First-principles data

## Pd$_{6}$PTe$_{2}$ (No. 107)
DFT-PBEsol results
density of states within about 0.2 eV of the Fermi level: 0.649 states/eV per atom

## Pd$_{9}$Co$_{2}$Mn (No. 123)
hybrid DFT (HSE06) results
density of states within about 0.4 eV of the Fermi level: 0.487 states/eV per atom
spin polarisation near the Fermi level: -53.66 %
largest spin moment on one atom: 4.448 μB

## Sr2FeZnO6 (Fm-3m), at 3 GPa
DFT-PBEsol results
reflectance at 589 nm: 40.03 %
refractive index at 589 nm: 3.054
extinction coefficient at 589 nm: 1.984
refractive index at 193 nm: 1.631
extinction coefficient at 193 nm: 0.212

## Zn$_{2}$PbBaO$_{2}$S$_{2}$ (No. 156)
vdW-DF-cx results
volume: 20.4 Å³ per atom

## 8H-SiC (No. 186)
WC results
hole mass (harmonic mean over directions): 0.623 m_e
observed: SiC (4H, P63mc): hole mass = 1 m_e (density-of-states)

## SnSi4 (Imm2)
hybrid DFT (HSE06) results
remark: doubtful: it includes the strain energy of another functional's geometry
formation energy: 0.10 eV per atom

## MoNi5 (P-62m)
hybrid DFT (HSE06) results
remark: doubtful: it includes the strain energy of another functional's geometry
formation energy: 0.15 eV per atom

## AlGa$_{6}$Mg (No. 123), at 10 GPa
DFT-PBEsol results
volume: 15.4 Å³ per atom